Within harmonic transition-state theory on r2SCAN+rVV10//rev-vdW-DF2, the reaction Rh(C2H4)2(Cp)* → Rh(cyclo[CCHCHCHCH])(C2H4)2* + H* on Si-terminated MnP-type RhSi(011) (axes b < a < c) (remark: the same calculation in rev-vdW-DF2 missed its lab check on barriers) is found to have a log10 of the forward rate coefficient in s⁻¹ at 200 °C of 7.8, a log10 of the forward rate coefficient in s⁻¹ at 300 °C of 8.7, a log10 of the forward rate coefficient in s⁻¹ at 400 °C of 9.3, a log10(k_rev/s⁻¹) at 300 °C, per site at unit coverages of -2.0 and a reactive sticking coefficient at 300 °C (log10) of -0.4.

Al/Ni-terminated NiAl(110) with one Al atom 4.2 Å below the surface replaced by W was studied in rev-vdW-DF2 (remark: this method missed its lab check on pure metals), where its formation energy of substitutional W on the Al site (referenced to the elemental solids) equals 2.38 eV.

Within r2SCAN, a Zn atom (bonded to 4 O; 3.35 Å from the defect) at an O vacancy holding one H (charge +1; as H on metal; the missing O was bonded to 1 In and 2 Ga; nearest metals Ga at 2.0 Å, In at 2.0 Å, Ga at 2.4 Å, Ga at 3.5 Å and Zn at 3.5 Å) in amorphous indium gallium zinc oxide with an atomic ratio of In:Ga:Zn = 2:3:1 (remark: such values missed their lab check; a learned potential made the glass) is found to have an electric quadrupole interaction constant C_Q(⁶⁷Zn) of -23.2 MHz and an asymmetry parameter of the nuclear quadrupole interaction of 0.49.

Within r2SCAN+rVV10, the reaction MoOCl4 → MoCl4* + O* on clean (110) surface of tantalum (simulation cell cross-section 1.23 nm²) (remark: this method missed its lab check on barriers; a higher saddle may lie on the way) is found to have a TS energy relative to separated reactants of -8.60 eV and a largest local barrier along the path, from an on-path minimum of 0.37 eV.

gaseous ZrCpBr (name: bromo(cyclopentadienyl)zirconium) was studied in binary-encounter-Bethe (BEB) theory on Hartree-Fock orbitals with an ωB97M-V threshold (remark: not checked against measurements; Hartree-Fock's electronic state may differ from DFT's), where its Maxwellian electron-impact ionization rate coefficient at Te = 2 eV equals 1.7e-15 m³/s, its Maxwellian electron-impact ionization rate coefficient at Te = 3 eV equals 8.6e-15 m³/s, its Maxwellian electron-impact ionization rate coefficient at Te = 5 eV equals 4.1e-14 m³/s and its Maxwellian electron-impact ionization rate coefficient at Te = 10 eV equals 1.7e-13 m³/s.

Within PBE0-D3(BJ), the gas-phase reaction Cu(acac)(PMe3) → Cu(acac) + PMe3 (acac: acetylacetonato) is found to have a Cu-P bond length to the leaving ligand in the reactant of 2.122 Å, a Wiberg-Mayer bond order to the leaving group (total) of 0.55, an inverse compliance constant of the breaking bond of 174 N/m, an atoms-in-molecules (AIM) charge on the leaving ligand in the reactant of 0.22 e and a vertical electronic dissociation energy (unrelaxed fragments) of 207 kJ mol⁻¹.

An O atom (bonded to 2 In and 1 Ga; 3.22 Å from the defect) at interstitial H (charge -1; as H on metal; nearest metals Ga at 1.6 Å, Zn at 2.0 Å, Ga at 2.7 Å, Ga at 2.8 Å and Zn at 3.0 Å) in melt-quenched amorphous InGaZnO4 (quench rate 3 K/ps) was studied in HSE06 on r2SCAN geometries (remark: such values missed their lab check; a learned potential made the glass; usually not the lowest form at this charge), where its ¹⁷O quadrupolar coupling constant C_Q equals 5.13 MHz.

Within transition-state theory on r2SCAN+rVV10, the reaction O-[C3H9Si]* + Ru(acac)3 → O-Ru(acac)2* + [C3H9Si]acac (Ru(acac)3 = tris(acetylacetonato)ruthenium) at a full inhibitor layer of (dimethylamino)trimethylsilane (bound by SiMe3(NMe2) + H* → SiC3H9* + C2H7N; 0.7 per nm²) on model SiOCH: methylated a-SiO2, 2.8 Si-CH3 nm⁻², 1.4 OH nm⁻² (1.45 nm² periodic slab, gas held at 10 Pa) (remark: not checked against measurements; a higher saddle may lie on the way; crowded by its periodic images; from a constrained structure, not a true saddle; one patch of a glass that a learned potential made; the slab may have a lower form; with estimated vibrations) is found to have a log10 of the frequency factor for reaction of the adsorbed molecule in s⁻¹ at 250 °C of 10.3 and a decadic logarithm of the rate coefficient in s⁻¹ for reaction out of the adsorbed state at 250 °C of -16.0.

interstitial H near the Si(001)/Al2O3 interface (7.9 Å into the Si from interface 2, the lower (001) face of Si against Al2O3, bonded to 2 Si at charge +1, bonded to 1 Si at charge -1) was studied in HISS (remark: one site in one model; shallow levels aren't counted), where its charge state of lowest formation energy with EF at the silicon valence band edge equals 1 e and its stable defect charge at the n-type limit of the Si gap (EF = E_CBM) equals -1 e.

the aqueous cleavage of the Si-O bond of Si((CH2)3NH2)(OH)2-OSiH3 (a cluster model of a low-k film or a silane's monolayer) by water (alt. to lowest path found, associative mechanism, pure H₂O, 3 additional explicit H₂O) was studied in r2SCAN-D4/SMD//B3LYP-D4 (remark: this method missed its lab check), where its ΔG‡(25 °C, largest rise from reactants or any earlier minimum) equals 62.9 kJ mol⁻¹.

Within r2SCAN molecular dynamics, one impact of a neutral 14 eV Ar atom on graphite(0001) (incident at 45° from the normal, on a line that passes 1.47 Å from C at the top and 0.92 Å from C at the top, slab at 0 K) (remark: one trajectory, not a mean) is found to have a deepest penetration of the argon projectile beneath the uppermost slab atom (negative if it stays above that atom) of -1.62 Å, a minimum projectile–C distance along the trajectory of 2.02 Å and a max. recoil energy (target C atoms) of 1.29 eV.

the reaction Co(Me-amd)2* + H* → Co(Me-amd)* + HMe-amd* on Co/Si-terminated CoSi(100) (HMe-amd: N,N'-dimethylacetamidine, Me-amd: N,N'-dimethylacetamidinate) was studied in r2SCAN+rVV10//rev-vdW-DF2 (remark: this method puts whole depositions too far uphill; the energy of spin polarization is rev-vdW-DF2's; the slab's lower magnetic state isn't used), where its ΔrE for separately adsorbed species equals 0.29 eV.

A Si dangling bond (backed by two Si and one Ge, a centre of the Pb family) near the interface of SiO2 on Si0.75Ge0.25(001) strained to Si (0.9 Å into the Si0.75Ge0.25 from interface 1, total charge 0, reaction: Si-H → bare Si + H in a nearby bond) was studied in HISS (remark: one path at one site in one model; more than one step, with one saddle converged; the products have a lower arrangement; the same calculation in HSE06 missed its lab check), where its energy of the transition state relative to the final state equals 0.67 eV.

Within HSE06, interstitial H near the Si(001)/HfO2 interface (0.6 Å into the Si from interface 1, the upper (001) face of Si against HfO2, bonded to 1 O at charge +1, bonded to 1 Hf + 1 Si at charge -1) (remark: one site in one model; one charge is only metastable; its depth differs with its charge; this method missed its lab check; includes rebonding) is found to have a vertical CTL (0 → +1) referenced to the Si VBM of 0.69 eV, an energy gained by relaxing the defect in charge state +1 from the geometry of charge state 0 of 1.49 eV and a mass-weighted atomic displacement on charge capture or emission, ΔQ (+1/0) of 9.5 amu^½ Å.

An O atom (bonded to 3 In and 1 Zn; 3.32 Å from the defect) at an O vacancy (charge 0; the missing O was bonded to 3 In and 1 Zn; nearest metals In at 1.7 Å, In at 1.9 Å, Zn at 2.2 Å, In at 2.7 Å and In at 3.5 Å) in amorphous indium gallium zinc oxide with an atomic ratio of In:Ga:Zn = 5:1:3 was studied in r2SCAN (remark: such values missed their lab check; a learned potential made the glass), where its ¹⁷O quadrupolar coupling constant C_Q equals -1.69 MHz and its asymmetry parameter of the nuclear quadrupole interaction equals 0.43.

Within HISS, an interstitial O2 molecule in amorphous In-Ga-Zn oxide (In:Ga:Zn = 3:1:2) (at a site beside a void where it rests at charge 0 as a triplet O2 molecule, with O bonded to In at 2.64 Å, and O bonded to In at 2.53 Å, In at 2.59 Å) (remark: a learned potential made the glass; not checked against measurements, and a related check on crystals missed; one site in one model) is found to have an effective U parameter (correlation energy) of 0.53 eV.

the Σ37 (610)[001] symmetric tilt grain boundary in CsCl-type RhAl was studied in PBEsol + Landauer transport (remark: the same calculation in r2SCAN missed its lab check on pure metals' clean boundaries), where its specific resistance equals 1.94 fΩ m², its average probability of electron reflection equals 47.9 % and its specific Landauer conductance (per unit area) equals 0.2476 ×10¹⁵ S/m².

Within ωB97X-D3(BJ), gaseous GaMe(O2CH)⁺ (singlet, cation of: (formato)(methyl)gallium) is found to have a Hirshfeld charge q(Ga) of 0.89 e, a Hirshfeld fragment charge of the CH3 ligand of 0.11 e and a Hirshfeld charge on the formato ligand of 0.01 e.

The reaction N-H* + HfI4 → N-HfI3* + HI on AlN(0001) with 0.75 ML NH2 + 0.25 ML NH3 on the surface Al atoms (1.00 nm² periodic slab, gas held at 10 Pa) was studied in transition-state theory on rev-vdW-DF2//r2SCAN+rVV10 (remark: this method missed its lab check on sticking probabilities; the adsorbed by-product has given its proton to another atom; the polar slab has an unscreened field), where its log10 of the reverse rate constant in s⁻¹ at 250 °C equals 10.3.

a pair of neutral Na and Si atoms in vacuum (lowest state found, a positive value means Si is the positive end of the dipole) was studied in scalar-relativistic r2SCAN, where its electric dipole moment μ(r = 2.4 Å) equals -6.60 D.

Within PBEsol on r2SCAN geometries, Sn migration by the vacancy mechanism in TiAlN2 (I41/amd) (an ordered alloy, on N's site, paired with a vacancy of N) (remark: not checked against measurements) is found to have a vacancy–solute binding energy, positive for attraction of 1.30 eV.

The reaction RuO4 → RuO3* + O* on Ru(0001) with O adatoms occupying 25% of the hcp hollow sites in a (2×2) array (1.01 nm² periodic slab, gas held at 10 Pa) was studied in transition-state theory on optB88-vdW//r2SCAN+rVV10 (remark: r2SCAN+rVV10 missed its lab check on sticking probabilities; a lower, reacted state exists; its electronic state is in doubt; the product can fall back, so it assumes a further step that takes 1 s), where its log10 of the net turnover frequency in s⁻¹ at 150 °C, neglecting competing reactions equals -2.2, its log10 of the net turnover frequency in s⁻¹ at 250 °C, neglecting competing reactions equals -1.7, its log10 of the net turnover frequency in s⁻¹ at 350 °C, neglecting competing reactions equals -1.4 and its log10 of the net turnover frequency in s⁻¹ at 450 °C, neglecting competing reactions equals -1.2.

Within r2SCAN+rVV10, Cu_ad on free-standing ML h-BN (remark: not checked against measurements) is found to have a formation enthalpy of the neutral defect with respect to fcc Cu of 3.55 eV.

the gas-phase reaction HfEt(OMe)3 → Hf(OMe)3 + Et was studied in a collision-limit estimate on PBE0-D3(BJ) (remark: not checked against measurements), where its upper limit of log10 k∞ (k∞ in s⁻¹) at 200 °C equals -10.3, its upper limit of log10 k∞ (k∞ in s⁻¹) at 300 °C equals -4.8 and its upper limit of log10 k∞ (k∞ in s⁻¹) at 400 °C equals -0.9.